Compound & Space group & Theory & Voigt–Reuss–Hill shear modulus [GPa] & Hill-averaged Young's modulus [GPa] & Stiffness matrix element C11 [GPa] & Stiffness matrix element C12 [GPa] & Stiffness matrix element C13 [GPa] & Stiffness matrix element C33 [GPa] \\
\hline
Ti$_4$AuGaC$_2$ & P$\bar{6}$m2 & SevenNet-0 (machine-learned potential) & 61.28 & 158.4 & 220.2 & 90.68 & 81.38 & 200.6 \\